DFT results

gas-phase dissociation MgEt2⁺ → MgEt + C2H5⁺ by ωB97M-V//ωB97X-D3(BJ) (remark: not checked against measurements) → E_diss at 0 K 2.80 eV